Calculated properties

- orthorhombic La$_2$TiO$_5$, neutral point defect V$_\text{O}$, 4c site (0.26, 0.25, 0.38), under O-rich conditions: r2SCAN meta-GGA energy of formation with atoms fixed at their unrelaxed positions 6.15 eV, ΔM$_{tot}$ 0.0 μB
- Cr3Si-type Nb$_3$Sb, neutral point defect V$_\text{Nb}$, Nb-rich limit: r2SCAN meta-GGA energy of formation with atoms fixed at their unrelaxed positions 2.59 eV, ΔM$_{tot}$ 0.0 μB